* aqueous half-reaction [Ti(NH3)(H2O)6]⁴⁺ + e⁻ ⇌ [Ti(NH3)(H2O)5]³⁺ + H2O: PBE0-D3(BJ)/SMD//B3LYP-D4 with no outer waters and a literature proton hydration energy (remark: the same calculation in ωB97M-V/SMD missed its lab check; the method's mean absolute error on like measurements is 0.38 V) standard reduction potential vs SHE 2.19 V
* one-electron reduction of aqueous [VOF(OH)(H2O)3] to [VF(OH)3(H2O)]⁻ and H2O: PBE0-D3(BJ)/SMD//B3LYP-D4 with no outer waters and a literature proton hydration energy (remark: the same calculation in ωB97M-V/SMD missed its lab check; the method's mean absolute error on like measurements is 0.38 V) standard reduction potential vs SHE -0.08 V
* electrode half-reaction [TiCl3(OH)(H2O)2] + H⁺ + e⁻ = [TiCl3(H2O)3] in water: r2SCAN-D4/SMD//B3LYP-D4 with 12 explicit outer waters (remark: the method's mean absolute error on like measurements is 0.30 V) standard reduction potential vs SHE -0.37 V
* H⁺-coupled one-electron reduction of aqueous [TiF5(OH)]²⁻ to [TiF5(H2O)]²⁻: ωB97M-V/SMD//B3LYP-D4 with 12 explicit outer waters (remark: the method's mean absolute error on like measurements is 0.19 V) standard reduction potential vs SHE -0.06 V
* aqueous redox couple [SbOF4(OH)]²⁻/[SbF4(OH)]²⁻, written as [SbOF4(OH)]²⁻ + 2 H⁺ + 2 e⁻ ⇌ [SbF4(OH)]²⁻ + H2O: DLPNO-CCSD(T)/CBS//B3LYP-D4 plus ωB97M-V/SMD solvation with no outer waters (remark: the same calculation in ωB97M-V/SMD missed its lab check; the method's mean absolute error on like measurements is 0.29 V) standard reduction potential vs SHE 0.46 V
* aqueous [WO2F2(OH)2]²⁻/³⁻ couple: LC-ωPBE-D3(BJ)/SMD//B3LYP-D4 with no outer waters and a literature proton hydration energy (remark: the same calculation in ωB97M-V/SMD missed its lab check; the method's mean absolute error on like measurements is 0.44 V) standard reduction potential vs SHE -2.19 V
* aqueous half-reaction [Cu(C2H3O2)3(H2O)2]⁻ + e⁻ ⇌ [Cu(C2H3O2)3]²⁻ + 2 H2O, ligand, in any protonation state: acetate: LC-ωPBE-D3(BJ)/SMD//B3LYP-D4 with no outer waters and a literature proton hydration energy (remark: the same calculation in ωB97M-V/SMD missed its lab check; the method's mean absolute error on like measurements is 0.44 V) standard reduction potential vs SHE -0.04 V